First-principles data

Q: What does r2SCAN give for CoAl (R$\bar{3}$m) (spins ferromagnetic)?
A: The N(E) within ~0.4 eV of E$_F$ is 0.582 states/eV per atom, the near-E$_F$ spin polarization is -44.17 % and the maximum local spin moment is 1.410 μ_B.

Task: estimate the PBEsol result for Hf$_4$AuAgAl$_6$ (C2/m) (+1% biaxial strain in the (001) plane) (remark: doubtful: the average over energy may be far from the value at the Fermi level itself, and can even change the other way).
Answer: N(E) within ~0.4 eV of E$_F$ 0.657 states/eV per atom

Task: estimate the PBE result for CoSe (Cmcm) (+2% biaxial strain in the (001) plane, other dimensions held).
Answer: N(E) within ~0.4 eV of E$_F$ 0.947 states/eV per atom, maximum local spin moment 1.023 μ_B, elastic strain energy 6.616 meV per atom and average of the two in-plane principal stresses (tension taken as positive) 3.882 GPa

Q: What does SCAN give for Sr$_3$FeN$_3$ (P6$_3$/m)?
A: The N(E) within ~0.4 eV of E$_F$ is 0.144 states/eV per atom and the maximum local spin moment is 1.864 μ_B.